First-principles data

crystal, case, theory, remark, "C 1s BE (vs. E_vac of the adsorbate-free surface, one-point calibration to experiment) [eV]"
(101) surface of α-cristobalite SiO2 with a single-silanol density of 4.9 nm⁻², "C atom (in C10H31N5Ta; bonded to 3 H and N; one of 10 alike) of reacted Ta(NMe2)5 (turned into C10H31N5Ta (with H from the slab, on O)), θ = 0.61 nm⁻²", r²SCAN ΔSCF on r²SCAN+rVV10 geometries, "its lab check passed, but had no case like this; other products may be lower", 290.88